Simulation summary

Task: estimate the PBE0 result for barium at the hafnium position (Ba_Hf) in monoclinic hafnium oxide.
Answer: metastable transition level ε(1-/2-) measured from the VBM 1.89 eV